Q: What does DFT-PBEsol give for a substitutional copper impurity at the magnesium site (Cu$_\text{Mg}$) in K$_2$Mg$_2$AsBi in P4mm, tetragonal (1 in 8) (remark: doubtful)?
A: The total spin magnetic moment of the cell is 0.160 μ_B and the largest atomic spin magnetic moment is 0.016 μ_B.

Task: estimate the DFT-HSE06 result for the neutral gallium vacancy (V$_\text{Ga}$) (6-fold site) in Pt$_6$Ga$_8$Si in R-3, rhombohedral (30-atom cell).
Answer: mean density of states in a window of roughly ±0.4 eV centred on E$_F$ 0.176 states/eV per atom

Q: What does HSEsol give for the (001) surface of RbInPo in Cmcm (13.8 Å film)?
A: The computed smallest direct gap is 0.889 eV.

Task: estimate the DFT-r2SCAN result for Ti$_5$Ir$_6$Zn in Immm, orthorhombic.
Answer: lattice constant a 4.148 Å, b 6.816 Å, unit cell dimension c 12.42 Å, mass density 13.79 g/cm^3, average nearest-neighbor distance 2.663 Å and shortest interatomic distance d$_{min}$ 2.643 Å

Q: What does DFT-HSE06 give for a (110)-oriented slab of lithium chloride (about 12 Å thick, with Ag for the outermost Li)?
A: The EA is 3.41 eV.

Task: estimate the DFT-r2SCAN result for WMo$_9$ in P4/mmm, tetragonal (remark: doubtful).
Answer: mean density of states in a window of roughly ±0.2 eV centred on E$_F$ 0.583 states/eV per atom

Task: estimate the DFT (LDA) result for Sn$_2$Ge$_5$C in P1, triclinic.
Answer: mean density of states in a window of roughly ±0.4 eV centred on E$_F$ 0.076 states/eV per atom

Q: What does DFT-PBEsol give for dimanganese arsenide in F-43m, cubic (remark: doubtful)?
A: The formation energy per atom is -0.11 eV/atom.

Q: What does r2SCAN+rVV10+SOC give for a Sc$_2$PdAg(110) slab in Fm-3m, cubic (7.0 Å film)?
A: The specific surface energy is 1.43 J/m2.

Task: estimate the DFT-HSE06 result for ZnSiSbAs in I2$_1$2$_1$2$_1$, orthorhombic.
Answer: bulk elastic modulus 64 GPa

Task: estimate the DFT-PBEsol result for NaSr$_2$O$_6$At in Fm-3m, cubic.
Answer: computed band-gap energy 1.14 eV

Task: estimate the DFT-PBEsol result for Y$_6$MnAs$_2$ in P31m, trigonal.
Answer: lattice constant a 7.793 Å and unit cell dimension c 4.105 Å